Computed values

Formula; Symmetry; System; Theory; Remark; Result
MoPt2-type Pt2W; -; (001) surface; RPBE; -; E_vac − EF 5.29 eV
Cr2SnTeO8; Cmmm; -; r2SCAN+U; -; K0 215 GPa
ThMn3Al2; P6/mmm; -; r2SCAN meta-GGA; -; ΔHf -0.25 eV/atom
ReCu8Ag16P7Se32; No. 1; -; r2SCAN meta-GGA; -; "mass density 5.83 g/cm^3; formation energy ΔEcp relative to the most competing phases 34 meV/atom; cohesive energy 3.12 eV/atom; DOS at the Fermi level 0.00 per eV per atom"
Al8CoFe2; No. 12; (40-1) surface; r2SCAN meta-GGA; on the first side of (40−1), next to Al and Co; r2SCAN dissociative adsorption energy of H2 (adjacent fragments) -1.17 eV
FeCoB; Fmmm; (131) surface; r2SCAN meta-GGA; on (131), O next to Co and Fe, H to B, Co and Fe; "DFT-r2SCAN reaction barrier for H2O dissociation from the adsorbed molecular precursor 0.81 eV; H2O dissociation barrier starting from the gas-phase molecule at the r2SCAN level 0.17 eV; r2SCAN dissociative adsorption energy of H2O (adjacent fragments) -0.91 eV; ETS for H2O dissociation in r2SCAN 0.173 eV"
Pt3Ge; No. 140; (101) surface; r2SCAN meta-GGA; on (101), next to Pt; "DFT-r2SCAN reaction barrier for CH4 dissociation from the adsorbed molecular precursor 0.73 eV; CH4 dissociation barrier starting from the gas-phase molecule at the r2SCAN level 0.648 eV; r2SCAN dissociative adsorption energy of CH4 (adjacent fragments) -0.02 eV; ETS for CH4 dissociation in r2SCAN 0.65 eV"
Ca2V2O7; P-1; -; r2SCAN meta-GGA; -; K0 76 GPa